Compound & Method & Smallest cross-interface atomic separation [angstrom] & Interface dipole Δ [eV] \\
\hline
HfMo2 (111) on MnTiO3 (0001) & r2SCAN+rVV10 & 2.24 & 0.268 \\